Computed values

Calculations on a native aluminum interstitial (Alᵢ) in Al₃Os₂ (I4/mmm) with r²SCAN (remark: this method missed its lab check on diffusion in compounds; uses lower magnetic states in which it wasn't relaxed) yield a migration barrier in the basal plane of 0.01 eV and a basal-plane diffusion activation energy Q, E_f + E_m, stoichiometric composition at 300 °C of 5.26 eV.